DFT results

Q: What does rVV10 give for the Vac_N[0] defect in CoCNO2H5Cl2 (space group C2/c) (supercell of 48 atoms)?
A: The net spin magnetisation per cell is 11 μ_B and the max. atomic spin moment ms is 2.416 μ_B.